{"formula": "a free-standing (110) film of 2 cation layers cut from tetragonal (P42/nmc) ZrO2", "case": "indexed on a 3.6 × 3.6 × 5.2 Å cell, bare, held to its symmetry", "xc": "r2SCAN+rVV10", "remark": "not checked against measurements; keeps its phase only while its symmetry is held", "surface stress f_xx (x along the 5.08 Å cell edge, tensile > 0) [N/m]": 3.61, "surface stress ⊥ 5.08 Å cell edge (+ tensile, − compressive) [N/m]": 0.45, "shear surface stress abs(f_12) (axis 1 along the 5.08 Å lattice vector) [N/m]": 0.00}